{"compound": "Li₂Mn₃P₉O₂₈", "space_group": "P-1, triclinic", "system": "element: P", "method": "r2SCAN, initial state alone", "average phosphorus 2p3/2 XPS binding energy (initial-state estimate) [eV]": 130.43, "largest initial-state P 2p3/2 core-level shift between any two sites [eV]": 3.08}